{"compound": "Co₅Ge₃", "space_group": "#65", "system": "Co_{Ge}⁰ (10-fold site), periodic cell with 32 atoms", "method": "DFT-PBEsol", "mean radial shift ⟨Δr⟩ of the defect's first neighbours (negative if inward) [angstrom]": -0.007, "maximum host-atom displacement Δr_max [angstrom]": 0.149}